First-principles data

| Compound | Symmetry | System | Theory | Remark | Work function [eV] |
|---|---|---|---|---|---|
| Ca2GaAl2 | #12 | (010) surface, 6.7 Å film | HSE03 | - | 3.43 |
| Ba3Ag2Zn4 | #12 | (001) surface, 8.9 Å film | DFT-PBEsol | - | 2.83 |
| HfZrAsP | #164 | (11-20) surface, 3.7 Å film | rev-vdW-DF2 | - | 4.95 |
| ScPt3Al2 | #194 | (10-10) surface, 3.7 Å film | DFT (r2SCAN) | - | 4.48 |
| BaMg2AuSi | I4mm | (100) surface, 9.1 Å film | optB88-vdW | - | 3.42 |
| AuAgIn | - | (001)-oriented film, about 9 Å thick, with Sn for the outermost Au | mBEEF | doubtful | 4.21 |
| TiNbRu2 | P4/mmm | (110) surface, 6.5 Å film | GAM | - | 4.30 |
| TiV2Se6 | - | nanosheet | HISS | doubtful: this k-mesh is coarse for a metal | 5.75 |
| Cu8Al | I4/mmm | (100) surface, 7.6 Å film | hybrid DFT (HSE06) | - | 4.39 |
| Ti3Fe2Ga | #123 | (110) surface, 6.2 Å film | rMS-RPBEl | - | 4.27 |
| Ti2CAs | R-3m | (11-20) surface, 9.5 Å film | r2SCAN+SOC | - | 4.28 |
| HfAgZn | #189 | (10-10) surface, 6.7 Å film | DFT (r2SCAN) | - | 4.27 |
| PdZn8 | I4/mmm | (100) surface, 8.1 Å film | DFT-PBEsol | - | 4.00 |
| CoNi5Cu4 | #123 | (110) surface, 7.0 Å film | hybrid DFT (HSE06) | doubtful: the cells may be in different spin or electronic states, so their differences needn't come from the stated change | 4.20 |
| WRu2Zn | #225 | (110) surface, 8.6 Å film | r2SCAN+SOC | - | 4.84 |
| Nb4Pt | #12 | (100) surface, 6.6 Å film | DFT-PBEsol | - | 3.63 |